Calculated properties

According to HSE06, a neutral Sn-site vacancy in tetragonal BaPd2SbSn [P4/nmm] (30-atom simulation cell, with respect to the elemental phases) (remark: doubtful: it includes the strain energy of another functional's geometry) has a formation energy of 1.93 eV.

At the r2SCAN level, a neutral Te vacancy in Sc5Ga2Te [Fmmm] (32-atom cell, from the pure elements) shows a formation energy of 4.07 eV.

According to PBEsol, a neutral Y-site vacancy in tetragonal In6YZn [P4/mmm] (32-atom simulation cell, with respect to the elemental phases) has a formation energy of 2.16 eV.

At the r2SCAN level, a neutral Cl interstitial in trigonal Cl6InNiRb [P312] (27-atom simulation cell, with respect to the elemental phases) (remark: doubtful) shows a formation energy of 0.88 eV.

According to vdW-DF-C09, neutral Ga on the P site (site 1 of 6) in monoclinic Ga5InP6 [Pm] (24-atom simulation cell, with respect to the elemental phases) (remark: doubtful: it includes the strain energy of another functional's geometry) has a formation energy of 2.12 eV.

At the r2SCAN level, a neutral Mo-site vacancy (next to 2 Mo and 6 V) in rhombohedral Mo3V2 [R-3m] (Mo-rich limit, 35-atom supercell) shows a formation energy of 4.03 eV.

At the PBEsol level, a neutral Zn-on-Se antisite (next to 4 Zn) in Hg2Zn2Se3Te [P-4m2] (32-atom cell, from the pure elements) shows a formation energy of 3.73 eV.

According to r2SCAN, neutral As on the In site (site 6 of 6) in trigonal As5In6N [P3m1] (36-atom simulation cell, with respect to the elemental phases) has a formation energy of 1.82 eV.

According to r²SCAN+D4, neutral As on the Ag site in trigonal Ag2As2CaSr [P-3m1] (24-atom simulation cell, with respect to the elemental phases) has a formation energy of 0.92 eV.

At the HSE06 level, a neutral Pt-site vacancy in monoclinic Ge4NiPtZr2 [Pm] (32-atom simulation cell, with respect to the elemental phases) (remark: doubtful: it includes the strain energy of another functional's geometry) shows a formation energy of 1.94 eV.

According to HSE06, neutral Fe on the Ge site (site 2 of 3) in hexagonal Fe6Ge6Mg [P6/mmm] (39-atom simulation cell, with respect to the elemental phases) (remark: doubtful: it includes the strain energy of another functional's geometry) has a formation energy of 0.03 eV.

At the r2SCAN level, a neutral Cu-site vacancy (site 1 of 5) in tetragonal Cu14InZn [P4/mmm] (32-atom simulation cell, with respect to the elemental phases) shows a formation energy of 1.16 eV.

At the PET-OMAD-S (machine-learned potential) level, a neutral S-site vacancy (site 1 of 2) in monoclinic AgS2 [P2/c] (Ag-rich limit, 24-atom supercell) shows a formation energy of 1.08 eV.

At the MACE-MPA-0 (machine-learned potential) level, neutral Se on the Sb site in beta-KP2SbSe6 [P21] (40-atom simulation cell, with respect to the elemental phases) shows a formation energy of 1.27 eV.

According to MACE-MPA-0 (machine-learned potential), neutral Mn on the Ti site in cubic FeMnTi2 [Fm-3m] (32-atom simulation cell, with respect to the elemental phases) has a formation energy of 1.06 eV.

At the PBEsol level, a neutral Ge interstitial in monoclinic Ge2Ni7PdSi6 [Pm] (32-atom simulation cell, with respect to the elemental phases) shows a formation energy of 3.60 eV.